Cd2HgSeTe2 [P3m1] / LDA / computed energy band gap 0.0 eV